Simulation summary

Compound, Space group, Case, Theory, Calculated lowest direct band-gap energy E_dir [eV]
rhombohedral YScIn2N4, "R-3m, #166", under 15 GPa pressure, GW (G₀W₀@r2SCAN), 3.329